DFT results

Q: What does r²SCAN give for the AgCuIn2S4(102) surface (I-42m) (top layer S, then AgCuIn2S2)?
A: The calculated gap at face is 0.31 eV.

Q: What does r²SCAN give for the (010) surface of CrB-type ScSi (Cmcm) (ending in Sc over Si)?
A: The surface energy is 1.21 J/m2.

Q: What does r2SCAN+rVV10 with HSE06 band edges give for H at an interstitial site in BiSe3Si (R-3) (defect formation energy minimized over growth conditions)?
A: The formation energy with Fermi level at valence band top (charge +1) is 1.12 eV, the formation energy with Fermi level at valence band top (charge 0) is 2.08 eV and the formation energy with Fermi level at valence band top (charge -1) is 2.19 eV.

Q: What does r²SCAN give for the CaCuIn2(001) surface (Cmcm) (top layer In, then CaCu)?
A: The surface energy is 1.12 J/m2.

Q: What does HSE give for a Hg-on-Se antisite defect in Cl2Hg3Se2 (I213)?
A: The transition level above valence band (+2/0) is 1.77 eV, the transition level below conduction band (+2/0) is 1.12 eV, the transition level above valence band (0/-2) is 2.78 eV and the transition level below conduction band (0/-2) is 0.11 eV.

Q: What does r²SCAN give for the (111) surface of Ba2LaTaO6 (C2/m) (ending in O over O and O, from the bulk band edges)?
A: The electron affinity is 1.49 eV.

Q: What does r2SCAN with HSE06 band edges give for Zr substituting for Y in O6WY2 (P212121) (site 4a: 0.02 0.1 0.47) (remark: further charges may be stable)?
A: The zero phonon line (hole capture at charge 0) is 3.84 eV, the relaxation energy (hole capture at charge 0) is 0.96 eV, the mean phonon energy (hole capture at charge 0) is 77 meV, the lower bound on the Huang Rhys factor (hole capture at charge 0) is 12.4, the classical barrier to nonradiative capture (hole capture at charge 0) is 2.17 eV and the emission peak if radiative (hole capture at charge 0) is 2.88 eV.

Task: estimate the RPA+ on HSE06's orbitals result for V(Si)-mediated O(Si) diffusion in diamond-cubic Si (-2 charge state) (remark: In HSE06 the form with 2 unpaired electrons is 0.09 eV lower, and its own barrier is 1.96 eV; HSE06's gap at that k-point is only 0.34 eV in one structure, and the RPA is unsure at small gaps; The program warned of gap_may_close; this method missed its lab check).
Answer: migration barrier (in all three dimensions) 1.63 eV

Task: estimate the HSE result for the vacancy-H pair (V(Ga)–H(i)) in GaInO4Zn (P2/m) (compositionally ordered alloy) (remark: the host may rearrange around v_Ga–H_i(+1); the host may rearrange around v_Ga–H_i(0)).
Answer: metastable transition level above valence band (+1/0) 1.41 eV and metastable transition level below conduction band (+1/0) 1.58 eV

Task: estimate the r²SCAN result for the FePt2Zn(100) surface (P4/mmm) (top layer half a layer of Pt, then FeZn).
Answer: outer atoms move out from slab middle (Pt) -0.17 Å

Task: estimate the r2SCAN with HSE06 band edges result for Cl on O's site in La2W2O9 (P-1) (site 2i at 0.23 0.82 0.09) (remark: further charges may be stable).
Answer: unpaired electrons (charge +1) 0.00 and unpaired electrons (charge 0) 1

Task: estimate the PBE0 result for the Ca-Cu pair (Ca(Al)–Cu(i)) in sapphire (Al2O3).
Answer: binding energy (positive if they attract) (Ca_Al(0) + Cu_i(+2) → Ca_Al–Cu_i(+2)) 1.20 eV, binding energy (positive if they attract) (Ca_Al(-1) + Cu_i(+2) → Ca_Al–Cu_i(+1)) 1.01 eV and binding energy (positive if they attract) (Ca_Al(-1) + Cu_i(+1) → Ca_Al–Cu_i(0)) 0.68 eV